Al4CO4 (space group Cmc2_1, orthorhombic) by r2SCAN -> density 2.74 g/cm³, energy above competing phases -2 meV/atom, cohesive energy 6.21 eV/atom
CaCdSi2P4 (space group C2) by r2SCAN -> density 3.20 g/cm³, cohesive energy 3.74 eV/atom
RhPdB (space group Fdd2) by r2SCAN -> density 10.09 g/cm³, energy above competing phases -16 meV/atom, cohesive energy 5.60 eV/atom, states at Fermi level 0.416 per eV per atom
La3SbO (space group Pm-3m, cubic) by r²SCAN+rVV10 -> density 7.33 g/cm³, energy above competing phases 104 meV/atom, cohesive energy 5.47 eV/atom, states at Fermi level 0.97 per eV per atom
wurtz-stannite Ag2CdSiS4 by r2SCAN -> density 4.52 g/cm³, energy above competing phases -13 meV/atom, cohesive energy 3.49 eV/atom
CoBe4 (space group I4/m, tetragonal) by r2SCAN -> density 3.88 g/cm³, energy above competing phases 27 meV/atom, cohesive energy 4.14 eV/atom, states at Fermi level 0.23 per eV per atom
SrMgAl (space group Imma) by r2SCAN -> density 2.85 g/cm³, energy above competing phases 35 meV/atom, cohesive energy 2.54 eV/atom, states at Fermi level 0.59 per eV per atom
NiAs-type TiSb (space group P63/mmc) by LDA -> density 6.79 g/cm³, energy above competing phases 51 meV/atom, states at Fermi level 0.93 per eV per atom
Ca2IrB (space group R3m, rhombohedral) by optB86b-vdW -> density 5.29 g/cm³, energy above competing phases 36 meV/atom, states at Fermi level 0.58 per eV per atom
Ba3Ga3N5 (space group C2/c, monoclinic) by r2SCAN -> density 5.99 g/cm³, energy above competing phases 8 meV/atom, cohesive energy 4.21 eV/atom [observed: density = 6.004 g/cm³ (monoclinic, calculated from X-ray cell)]
Ruddlesden–Popper Sr3V2O7 (space group I4/mmm) by r2SCAN -> density 5.33 g/cm³, energy above competing phases -1 meV/atom, cohesive energy 5.93 eV/atom, states at Fermi level 0.22 per eV per atom
In3Te2Se2 (space group C2/m, monoclinic) by rev-vdW-DF2 -> density 6.34 g/cm³, energy above competing phases 17 meV/atom, states at Fermi level 0.23 per eV per atom
LaYMg6 (space group R-3m, rhombohedral) by r2SCAN -> density 3.08 g/cm³, energy above competing phases 4 meV/atom, cohesive energy 2.41 eV/atom, states at Fermi level 0.46 per eV per atom
Zn3Mo2O9 (space group P2_1/m, monoclinic) by r2SCAN -> density 4.31 g/cm³, energy above competing phases 8 meV/atom, cohesive energy 4.87 eV/atom
cubic ZrV2O7 (space group Pa-3, cubic) by r²SCAN+U -> density 2.86 g/cm³, energy above competing phases -33 meV/atom [observed: density = 3.0223 g/cm³ (cubic, ceramic, 300 K, XRD Rietveld refinement)]
ZnNi2O4 (space group I41/amd) by r2SCAN -> density 5.96 g/cm³, energy above competing phases -31 meV/atom, cohesive energy 4.41 eV/atom, states at Fermi level 0.10 per eV per atom
Bi2NiO6 (space group P-31m, trigonal) by r²SCAN+U -> density 8.41 g/cm³, energy above competing phases 144 meV/atom
SbAs3Te6 (space group Cm, monoclinic) by r²SCAN+D4 -> density 6.01 g/cm³, energy above competing phases 11 meV/atom
CoMn2O4 (space group I41/amd) by r²SCAN+U -> density 5.07 g/cm³, energy above competing phases -28 meV/atom
Ta3Pd2 (space group I4/mmm) by r²SCAN+rVV10 -> density 15.18 g/cm³, energy above competing phases 2 meV/atom, cohesive energy 7.09 eV/atom, states at Fermi level 0.66 per eV per atom
CaAg6Ge2 (space group P-3m1, trigonal) by r²SCAN+rVV10 -> density 8.17 g/cm³, energy above competing phases 86 meV/atom, cohesive energy 3.37 eV/atom, states at Fermi level 0.26 per eV per atom
NaSmTe2 (space group R-3m) by r2SCAN -> density 5.42 g/cm³, energy above competing phases -104 meV/atom
tetragonal PbTiO3 (space group P4mm) by r²SCAN+rVV10 -> density 7.96 g/cm³, energy above competing phases -40 meV/atom, cohesive energy 5.91 eV/atom [observed: density = 7.9 g/cm³ (single crystal)]
HfNiBi (space group Pmma) by r²SCAN+rVV10 -> density 11.33 g/cm³, energy above competing phases -36 meV/atom, cohesive energy 5.11 eV/atom, states at Fermi level 0.51 per eV per atom